crystal; case; method; remark; result
Si0.5Ge0.5(100)-(2×1), with one H on each dimer atom; reaction Si-H* + Ru(tmm)(CO)3 → Si-Ru(CO)3(tmm·H)* (Ru(tmm)(CO)3 = tricarbonyl(trimethylenemethane)ruthenium), 1.22 nm² cell; rev-vdW-DF2//r2SCAN+rVV10; "not checked against measurements; one random arrangement of the alloy"; ΔEr for forming the adsorbed products from the non-interacting reactants -0.74 eV
loss of one H atom from adsorbed PH2 to the Ni/Si-terminated NiSi(111) surface, leaving PH* and H*; -; r2SCAN+rVV10//rev-vdW-DF2; not checked against measurements; reaction energy at infinite separation of the adsorbed species -0.66 eV
the reaction MoBr4* → MoBr3* + Br* on Mo(110) precovered with 8.0 N per nm²; 1.12 nm² cell; r2SCAN+rVV10//rev-vdW-DF2; "this method puts whole depositions too far uphill; the layer rearranges into a higher form than its reference, and a lower one may exist; an adsorbed state may be short-lived; it may split as it lands"; reaction energy at infinite separation of the adsorbed species -0.25 eV
the reaction Ti(CH3C(CH2)CH3)Cl3* → TiCl3* + CH3C(CH2)CH3* on Al-terminated Al3Ti(110); -; optB88-vdW//rev-vdW-DF2; this method puts whole depositions too far uphill; reaction energy at infinite separation of the adsorbed species 0.18 eV
chlorine loss from adsorbed SiCl2F2 (SiCl2F2* → SiClF2* + Cl*) on the Si/Ti-terminated C54-TiSi2(131) slab with bulk axes a < b < c; -; r2SCAN+rVV10//rev-vdW-DF2; not checked against measurements; reaction energy at infinite separation of the adsorbed species -2.30 eV
elementary step CHCOH* + * → COH* + CH* on Rh(111); -; rev-vdW-DF2; not checked against measurements; reaction energy at infinite separation of the adsorbed species -0.57 eV
the reaction cyclo[CCH2CHCHCHCHCHCH]* → cyclo[CCH2CCHCHCHCHCH]* + H* on Si-terminated PtSi(011) (axes b < a < c); -; rev-vdW-DF2; not checked against measurements; reaction energy at infinite separation of the adsorbed species 0.36 eV
splitting of Al(CH3)Br2* into AlBr2* and CH3* on the Al3Ta(110) surface with aluminum as the outermost layer; -; RPBE//rev-vdW-DF2; this method puts whole depositions too far uphill; reaction energy at infinite separation of the adsorbed species 0.46 eV
the reaction CH3CCHC* → CH2CCHC* + H* on Co/Si-terminated CoSi(100); -; optB88-vdW//rev-vdW-DF2; not checked against measurements; reaction energy at infinite separation of the adsorbed species 0.50 eV
SiHF2* dissociation to SiHF* + F* over the hexagonal MoSi2(10-11) surface with Si termination; -; rev-vdW-DF2; "not checked against measurements; the surface itself rearranges; a pose with a barely broken bond is lower"; reaction energy at infinite separation of the adsorbed species -0.12 eV
reaction AlH(Cp)* → AlH* + (Cp)* on Al/Ni-terminated NiAl(110); -; r2SCAN+rVV10//rev-vdW-DF2; this method puts whole depositions too far uphill; reaction energy at infinite separation of the adsorbed species 0.18 eV
reaction AlH(CH3)2* + RhCl(CO)2* → AlH(CH3)2Cl* + Rh(CO)2* on the Al/Rh-terminated RhAl(110) surface; -; optB88-vdW//rev-vdW-DF2; "this method puts whole depositions too far uphill; a bond is so stretched that an adsorbate may be little more than its pieces"; reaction energy at infinite separation of the adsorbed species -0.74 eV
amorphous SiO2 with 4.1 OH per nm²; "reaction O-H* + Hf(MeCp)2Me2 → O-Hf(MeCp)2Me* + CH4 (Hf(MeCp)2Me2 = dimethylbis(methylcyclopentadienyl)hafnium) at a full inhibitor layer of (dimethylamino)trimethylsilane (bound by SiMe3(NMe2) + H* → SiC3H9* + C2H7N; 2.8 per nm²), 1.45 nm² cell"; HSE06-D3(BJ)//r2SCAN+rVV10; "not checked against measurements; a spectator ligand has slipped on or left its metal; one patch of a glass that a learned potential made; the slab has a lower form"; "ΔEr for forming the adsorbed products from the non-interacting reactants 0.95 eV; ΔE_rxn (separated reactants → separated products) 0.60 eV"
hydroxylated wurtzite ZnO(0001), with 5.6 bridging OH per nm²; reaction O-H* + RuO4 → O-RuO3(OH)*, 1.08 nm² cell; optB88-vdW//r2SCAN+rVV10; "not checked against measurements; other bonds change too; the polar slab has an unscreened field"; energy change from isolated reactants to adsorbed products, surface annealed -0.97 eV
H-terminated Si(111) with one H per top-layer Si atom; "etch step (*Si)SiCl3 + Cl(g) → *Si• + SiCl4(g) (Cl• breaking the last Si-Si back bond; once the site has reacted with 2 HCl), 1.15 nm² cell"; HSE06-D3(BJ)//r2SCAN+rVV10; "not checked against measurements; the path was followed in a higher electronic state; without the halogen atom's spin-orbit coupling"; E(adsorbed products) − E(separated reactants) -2.95 eV
NH2/NH-terminated amorphous Si3N4 (4.3 NH2/nm², 4.3 NH/nm²); "reaction N-H* + Ru(dmpd)2 → N-Ru(dmpd)* + Hdmpd (Ru(dmpd)2 = bis(2,4-dimethylpentadienyl)ruthenium) at a full inhibitor layer of acetylacetone (enol) (bound by Hacac + NH2* → C5H7O2* + NH3; 3.4 per nm²), less one molecule per cell,, 1.16 nm² cell"; ωB97M-V//r2SCAN+rVV10; "not checked against measurements; its edge-sharing tetrahedra may be unusually reactive; one patch of a glass that a learned potential made; the slab has a lower form"; "ΔEr for forming the adsorbed products from the non-interacting reactants 1.77 eV; ΔE_rxn (separated reactants → separated products) 1.73 eV"